Simulation summary

[DFT (PBEsol)] Sr₃Pt₄Ge₂(001) surface (No. 12), 8.5-Å-thick slab: vacuum work function = 3.7 eV
[HSE12] HgSnBi₂(112̄0) surface (No. 166), 4.4-Å-thick slab (remark: doubtful: it includes the strain energy of another functional's geometry): surface energy σ = 0.2 J/m2
[DFT (PBEsol)] MnFePtNi₃ (No. 99): softest optical mode frequency at q = 0 (negative if unstable) = 86.12 cm^-1
[MS0] SrCaAuAg (F-43m), (110) surface, 7.9 Å film: vacuum work function = 2.7 eV
[PET-MAD-S 1.6 (machine-learned potential)] ScV₂ (No. 139): V/N = 17 Å³/atom
[DD-RSH-CAM] Cu₂CdGeS₃Te (No. 8), Mn dopant on a Cu site (MnCu), 1-in-8 replacement (remark: doubtful: the moment doesn't fit the electron count, so bands are partly filled on this k-mesh): computed maximum bandgap in the neighbourhood of the Fermi energy = 1.047 eV, computed E_LUMO − E_HOMO = 0.000 eV, total spin magnetic moment of the cell = 4.75 Bohr magnetons, largest local spin magnetic moment μ_spin = 4.519 Bohr magnetons
[TM] L12 NbRu3 (Pm-3m), Cd substituting for Nb, 1 in 8 (remark: doubtful: it includes the strain energy of another functional's geometry): substitution energy = 2.8 eV
[SCAN+rVV10] La₃BiSe₂(101̄0) surface (No. 164), 7.6-Å-thick slab (remark: doubtful: the gap is so narrow that the bands may be crossed or inverted): computed smallest direct gap = 0.066 eV
[DFT (PBEsol)] NaRaIrH₆ (No. 216): Voigt–Reuss–Hill shear modulus = 10.26 GPa, Young's modulus (Voigt–Reuss–Hill average) = 28.03 GPa, C11 = 59.03 GPa, C12 = 22.60 GPa, C44 = 6.85 GPa
[DFT (r2SCAN)] K₂AgAuSe₂ (No. 38): lattice parameter a = 9.324 Å, unit cell dimension b = 4.522 Å, c = 7.762 Å, D_calc = 5.490 g/cc, average nearest-neighbor distance = 2.877 Å, mean Se–neighbor distance (3 nearest neighbors) = 2.599 Å
[r²SCAN+SOC] Zr₃GaN₂ (No. 194), Pb dopant on a Ga site (PbGa), 1-in-6 replacement: DOS near EF (about ±0.4 eV) = 0.395 states/eV per atom
[DFT (PBEsol)] SrAg₅ (No. 216), neutral Ag-site vacancy (VAg) (6-fold site), 24-atom host supercell, Ag-rich regime: formation enthalpy = 0.7 eV